Within r²SCAN, S_O-Al_Si in α-quartz SiO2 (charge +3, C1 symmetry, atom: the defect's S, with 2 O as neighbours) (remark: the structure may be metastable in r2SCAN) is found to have a bond angle O-S-O of 98 degrees.